Simulation summary

formula  symmetry  method  remark  energy relative to the composition-weighted average of ZrC and ZrO in their Fm3̄m forms [meV atom⁻¹]
Zr₂CO  P4/mmm  HSE06  doubtful: the cell and its end members may not have kept one structure  -154.5